Computed values

crystal	case	theory	remark	result
Mg+Ti co-substituted rocksalt GaN (cation-site fractions: 8.33% Mg, 8.33% Ti)	zero external stress, random alloy modelled by one Ga₄₀Mg₄Ti₄N₄₈ SQS	PBEsol	not checked against measurements	a lattice parameter 4.233 Å
layered hexagonal AlN (constrained planar) with 25% of the cations replaced by B in complete columns along the c axis	Al₃₆B₁₂N₄₈ supercell, cell shape and volume relaxed to zero stress	LDA	not checked against measurements	a lattice parameter 3.175 Å; c 4.056 Å